r²SCAN run on amorphous indium zinc oxide with an atomic In:Zn ratio of 1:2, Zn atom (bonded to 5 O; 3.56 Å from the defect) at interstitial H (charge -1; as H on metal; nearest metals Zn at 1.6 Å, Zn at 1.9 Å, In at 2.2 Å, Zn at 3.0 Å and In at 3.4 Å) (remark: not checked against measurements; a learned potential made the glass; usually not the lowest form at this charge; without the cell's charged background, about 0.2 eV higher per unit of positive charge; with the core hole its sign may differ) finished: Zn 1s BE shift (initial state only) vs. mean Zn BE of the defect-free film = 0.10 eV, defect-induced initial-state shift in the Zn 1s binding energy of the same atom = -0.41 eV
r²SCAN run on amorphous indium zinc oxide with an atomic In:Zn ratio of 1:5, Zn atom (bonded to 4 O; 2.82 Å from the defect) at an O vacancy holding one H (charge +1; as H on metal; the missing O was bonded to 1 In and 3 Zn; nearest metals Zn at 2.1 Å, Zn at 2.2 Å, Zn at 2.4 Å, In at 2.4 Å and Zn at 3.1 Å) (remark: not checked against measurements; a learned potential made the glass; without the cell's charged background, about 0.2 eV higher per unit of positive charge; with the core hole its sign may differ) finished: Zn 1s BE shift (initial state only) vs. mean Zn BE of the defect-free film = 0.06 eV, defect-induced initial-state shift in the Zn 1s binding energy of the same atom = -0.03 eV
r²SCAN run on amorphous gallium zinc oxide with an atomic Ga:Zn ratio of 1:1, Zn atom (bonded to 4 O; 3.74 Å from the defect) at an O vacancy holding one H (charge +1; as H on metal; the missing O was bonded to 2 Ga and 1 Zn; nearest metals Ga at 1.8 Å, Ga at 2.7 Å, Zn at 3.0 Å, Zn at 3.5 Å and Ga at 3.6 Å) (remark: not checked against measurements; a learned potential made the glass; without the cell's charged background, about 0.2 eV higher per unit of positive charge; with the core hole its sign may differ) finished: Zn 1s BE shift (initial state only) vs. mean Zn BE of the defect-free film = 0.46 eV, defect-induced initial-state shift in the Zn 1s binding energy of the same atom = 0.25 eV